First-principles data

Formula, Case, Functional, Remark, Result
Bi at the Σ19 (331)[1-10] symmetric tilt grain boundary in fcc Cu, one solute atom per 1.11 nm², DFT-r2SCAN, only its sign was checked against measurements, Rice-Wang change in the work of separation per solute atom (negative if embrittling) (solute at its most stable site on either fracture surface) -2.24 eV; change in the work of separation per area (solute at its most stable site on either fracture surface) -0.32 J/m²
In at the Σ5 (210)[001] symmetric tilt grain boundary in fcc Ir, one solute atom per 0.83 nm², RPBE, only its sign in r2SCAN was checked against measurements; the fracture surfaces are metastable, Rice-Wang change in the work of separation per solute atom (negative if embrittling) (solute at its most stable site on either fracture surface) -1.57 eV
bcc Mo Σ5 (210)[001] symmetrical tilt grain boundary with F impurity, A = 0.89 nm² per solute, DFT-r2SCAN, only its sign was checked against measurements, Rice-Wang change in the work of separation per solute atom (negative if embrittling) (solute left where the cleavage finds it) -3.10 eV; change in the work of separation per area (solute left where the cleavage finds it) -0.56 J/m²
B at the coincidence interface of Cu(111) with Ta-terminated WC-type TaN(0001), "one solute atom per 0.66 nm², matched at 4:3 surface cells, rotated by 30°, TaN strained by -0.6% and -0.6%", RPBE, "the same calculation in r2SCAN missed its lab check; an idealized interface, with no sites tried inside the TaN; the conductor would break within itself first", Rice-Wang change in the work of separation per solute atom (negative if embrittling) (solute on the Cu fracture surface) 1.20 eV